NaLiMgZrSe<sub>4</sub> (P2/m, #10), under uniaxial strain of -1% in the [100] direction / AK13 / calculated E<sub>g</sub>: 1.15 eV
Na<sub>2</sub>Hg<sub>2</sub>CaBi<sub>2</sub> (R-3m, #166), (0001) in-plane biaxial strain of -1% / MACE-MPA-0 (machine-learned potential) / strain energy: 0.600 meV per atom / mean biaxial stress (tension positive): -0.308 GPa